BEEF-vdW gives orthorhombic TaNb₂Au₆In₃ (Cmmm) a density of states N(E) averaged over approximately E_F ± 0.4 eV of 0.510 states/eV per atom.